Computed values

## orthorhombic BaSrTi2O6 (Imm2)
GGA-PBEsol results
energy of mixing from BaTiO3 and SrTiO3 in the Amm2 structure: 6.406 meV/atom